We ran DFT (PBEsol) on Co₂Pd₁₄S₇ (Fmm2) and found that its bulk elastic modulus is 156 GPa. We ran hybrid DFT (HSE06) on AuLiSe₂ (C2/m) and found that its calculated bandgap is 0.00 eV. We ran DFT (r2SCAN) on Hf2SiN4 (P21/c) and found that its E_f is -1.54 eV/atom. We ran DFT (PBEsol) on SiTi₃ (P4₂/n) and found that its bulk elastic modulus is 139 GPa. We ran r²SCAN+rVV10 on BiFr₅H₂ (Cmmm) and found that its net magnetization is 0.00 Bohr magnetons per atom. When AgRuS₃ (P3m1) is calculated with r²SCAN+rVV10 (remark: the magnetic order is undecided), the net magnetization is 0.00 Bohr magnetons per atom. We ran DFT (r2SCAN) on the (102) surface of BeCo₂Fe₃ (P4/mmm) and found that its work function Φ is 4.56 eV. We ran r²SCAN+U on the (110) surface of F₆FeMo (P2/c) and found that its ionisation energy is 6.45 eV.